Calculated properties

LDA gives Sc$_{2}$InN$_{3}$ in C2/m (50% unlike-species pairs, C2/m ordering) an average volume per atom of 11 A^3/atom.